Cs₃Sc₂Te₆Th (#12) was studied in r2SCAN+rVV10, where its (ρλ)_max (worst transport axis) equals 98.1 ×10⁻¹⁶ Ω m².
Within r2SCAN+rVV10, Ag₅Bi₂Br₁₂ (#2) is found to have a V/N of 29.0 A^3/atom.
AuC₂GaTa₄ (#187) was studied in r²SCAN, where its abs. cross section per particle volume (small sphere in water, 400–700 nm) equals 13 μm²/μm³ and its abs. cross section per particle volume (small sphere in water, 700–1350 nm) equals 4.3 μm²/μm³.
Within r²SCAN, Al₂Li₃Pd₃ (#160) is found to have an avg. Bader vol. (Li) of 3.2 Å3, an avg. Bader vol. (Pd) of 26.4 Å3 and an avg. Bader vol. (Al) of 10.3 Å3.